Simulation summary

[HSE06] tetragonal AgSb [#141]: density of states within about 0.2 eV of the Fermi level = 0.368 states/eV per atom
[HSE06] rhombohedral SnCaAg₂Cl₆ [#146]: lowest optical phonon at the zone centre (negative if imaginary) = 27.52 cm⁻¹
[PBEsol] GePb3SiC4Sn [P1]: volume = 18 Å³/atom
[PBEsol] monoclinic OsCs₂O₂F₄ [#12] (remark: doubtful): static permittivity = 9
[r2SCAN] tetragonal PbSr₃S₄ [#123]: theoretical smallest direct gap = 1.738 eV
[r2SCAN] TlInCd2F4Cl2 [I4mm], at 1 GPa (remark: without LO-TO splitting): top optical phonon = 423 cm-1
[LDA] tetragonal YLa₃O₄Br₂I₂ [#107]: mean electron mass = 0.74 m_e
[PBEsol] SrLaCu2As2 [P-3m1], on the lattice of SrLaPt2As2: density of states within about 0.2 eV of the Fermi level = 0.360 states/eV per atom, Drude plasma energy (mean over directions) = 2.483 eV, Drude plasma energy (in the basal plane) = 2.946 eV, Drude plasma energy (along c) = 1.070 eV, resistivity times mean free path, ρλ (mean over directions) = 30.44 10⁻¹⁶ Ω m², resistivity times mean free path, ρλ (in the basal plane) = 22.07 10⁻¹⁶ Ω m²
[r2SCAN+rVV10] tetragonal GaZnHfSc [#99]: density of states within about 0.2 eV of the Fermi level = 0.332 states/eV per atom, mean Fermi velocity = 2.976 10⁵ m/s
[HSE06] orthorhombic SnAu₂BaS₄ [#23]: energy of formation = -0.8 eV/atom
[HSE06] rhombohedral CaB₂TiO₆ [#167]: lowest optical phonon at the zone centre (negative if imaginary) = 68.53 cm⁻¹
[PET-OMat-S (machine-learned potential)] orthorhombic MnTiBaAs₂O [#47]: volume = 20 Å³/atom